[DFT-PBE] ordered SrHf0.5Ti0.5O3 (space group Amm2), +3% (100) biaxial strain: energy relative to the unstrained cell = 15.26 meV/atom, mean in-plane stress, positive in tension = 5.488 GPa
[SevenNet-l3i5 (machine-learned potential)] Sn2GeSi3N8 (space group Pm), -3% biaxial strain in the (001) plane, other dimensions held: energy relative to the unstrained cell = 27.90 meV/atom, mean in-plane stress, positive in tension = -11.88 GPa